crystal; space group; functional; result
orthorhombic intermetallic LaAuAl; Imm2, No. 44; r2SCAN; ρλ figure of merit along the worst transport axis 24.9 ×10⁻¹⁶ Ω m²
orthorhombic nickel copper silicide Ni6Cu5Si; Cmmm, No. 65; r2SCAN; ρλ figure of merit along the worst transport axis 17.4 ×10⁻¹⁶ Ω m²
ScPt2Sn; Cmcm; r2SCAN; ρλ figure of merit along the worst transport axis 34.2 ×10⁻¹⁶ Ω m²
hexagonal intermetallic NbIrGa; P-6m2, No. 187; r2SCAN; ρλ figure of merit along the worst transport axis 17.0 ×10⁻¹⁶ Ω m²
trigonal As2CPTi4; P-3m1, No. 164; r2SCAN; ρλ figure of merit along the worst transport axis 26.1 ×10⁻¹⁶ Ω m²
monoclinic BiSbSn4Te2; P2/m, No. 10; r2SCAN+rVV10; ρλ figure of merit along the worst transport axis 12.4 ×10⁻¹⁶ Ω m²
WFe3; P4/mmm; r2SCAN; "ρλ figure of merit along the worst transport axis 10.9 ×10⁻¹⁶ Ω m²; degree of spin polarization of the current 17 %"
orthorhombic intermetallic Sr2CuSn3; Fmmm, No. 69; r2SCAN; ρλ figure of merit along the worst transport axis 136 ×10⁻¹⁶ Ω m²
Zr2C; R-3m; r2SCAN; ρλ figure of merit along the worst transport axis 25.6 ×10⁻¹⁶ Ω m²
orthorhombic intermetallic Mg2TaIr3; Cmmm, No. 65; r2SCAN; ρλ figure of merit along the worst transport axis 78.0 ×10⁻¹⁶ Ω m²
trigonal intermetallic Pd3Zn2Al; P-3m1, No. 164; r2SCAN; ρλ figure of merit along the worst transport axis 8.64 ×10⁻¹⁶ Ω m²
monoclinic barium palladium oxide Ba8PdO2; C2/m, No. 12; r2SCAN+rVV10; "ρλ figure of merit along the worst transport axis 98.3 ×10⁻¹⁶ Ω m²; degree of spin polarization of the current -25 %"
rhombohedral chromium rhodium carbide Cr2RhC; R3m, No. 160; r2SCAN; ρλ figure of merit along the worst transport axis 18.8 ×10⁻¹⁶ Ω m²
V6PtGa5; Immm; r2SCAN; ρλ figure of merit along the worst transport axis 25.7 ×10⁻¹⁶ Ω m²
Ca2Al3Si; R-3m; r2SCAN; ρλ figure of merit along the worst transport axis 17.2 ×10⁻¹⁶ Ω m²
hexagonal Ge2SiZr6; P-62m, No. 189; r2SCAN; ρλ figure of merit along the worst transport axis 63.5 ×10⁻¹⁶ Ω m²
orthorhombic intermetallic SrPt; Pnma, No. 62; r2SCAN; ρλ figure of merit along the worst transport axis 305 ×10⁻¹⁶ Ω m²
monoclinic bismuth palladium iridium oxide Bi2PdIrO8; P2/m, No. 10; r2SCAN; ρλ figure of merit along the worst transport axis 68.1 ×10⁻¹⁶ Ω m²
tetragonal intermetallic Y4ZnAl3; P4/mmm, No. 123; r2SCAN; ρλ figure of merit along the worst transport axis 27.9 ×10⁻¹⁶ Ω m²
orthorhombic intermetallic CaZn2Al; Cmcm, No. 63; r2SCAN; ρλ figure of merit along the worst transport axis 23.1 ×10⁻¹⁶ Ω m²
SrRh6Bi4; P-6m2; r2SCAN; ρλ figure of merit along the worst transport axis 24.4 ×10⁻¹⁶ Ω m²
orthorhombic strontium nickel phosphide SrNi5P2; Immm, No. 71; r2SCAN; "ρλ figure of merit along the worst transport axis 22.5 ×10⁻¹⁶ Ω m²; degree of spin polarization of the current 9 %"
AgSn; P63/mmc; r2SCAN; ρλ figure of merit along the worst transport axis 12.1 ×10⁻¹⁶ Ω m²
rhombohedral magnesium iridium silicide Mg2Ir3Si; R-3m, No. 166; r2SCAN; ρλ figure of merit along the worst transport axis 18.0 ×10⁻¹⁶ Ω m²